Computed values

When the (010) surface plane of Ru<sub>2</sub>Cr (Pnma) (d<sub>slab</sub> = 8.0 Å) is calculated with N12, the work function is 4.5 eV.
When a neutral Hf vacancy (next to 12 Al and 4 Hf) in Hf3NbAl8 (R3m) (48-atom cell, from the pure elements) is calculated with DFT-r2SCAN, the defect formation energy is 3.1 eV.
When the (101) surface of NbAu4 (I4/mmm) (11.4 Å film) is calculated with DFT-PBEsol, the density of states within about 0.2 eV of the Fermi level is 0.603 states/eV per atom.
We ran AM05 on the (010) surface plane of GaIn<sub>4</sub>P<sub>4</sub>As (Imm2) (d<sub>slab</sub> = 6.2 Å) and found that its electron affinity is 4.6 eV.